Computed values

Q: What does ωB97M-V//ωB97X-D3(BJ) give for the ligand redistribution SiH2I2(g) + SiF4(g) → SiHFI2(g) + SiHF3(g) (remark: not checked against measurements)?
A: The 298 K reaction enthalpy is 10.5 kJ/mol, the reaction Gibbs free energy (T = 100 °C, p = 1 bar) is 3.3 kJ/mol, the reaction Gibbs free energy (T = 200 °C, p = 1 bar) is 1.4 kJ/mol, the reaction Gibbs free energy (T = 300 °C, p = 1 bar) is -0.4 kJ/mol and the reaction Gibbs free energy (T = 400 °C, p = 1 bar) is -2.3 kJ/mol.